Simulation summary

Fe₃(SO₄)₄·2H₂O [P2₁/c, #14] by r2SCAN+U => largest sphere-integrated spin magnetic moment 4.05 Bohr magnetons, energy change from the most favourable altermagnetic order to the most favourable competing order -3.8 meV per magnetic atom
ScTi₂Zn₂ [C2/m, #12] by r²SCAN => largest sphere-integrated spin magnetic moment 0.74 Bohr magnetons